First-principles data

InGaBAlSb4 (Pm, #6)
functional: DFT-PBEsol
remark: without LO-TO splitting
ω_max(Γ): 488 cm⁻¹

Cs3Au2Cl (Immm)
functional: MACE-MPA-0+D3(BJ) (machine-learned potential)
remark: without LO-TO splitting
ω_max(Γ): 119 cm⁻¹

Sr2PtH4 (I4/mmm), +2% biaxial strain in the (001) plane
functional: SevenNet-l3i5 (machine-learned potential)
remark: without LO-TO splitting
ω_max(Γ): 2084 cm⁻¹

hexagonal CsVCl3
functional: DFT (LDA)
remark: not the ground state; without LO-TO splitting
ω_max(Γ): 351 cm⁻¹